Simulation summary

1. Mg2PdAu (space group No. 123): r²SCAN spectral extent of optical hyperbolicity 0.00 eV, average interband ε₂ between 800 and 2500 nm 34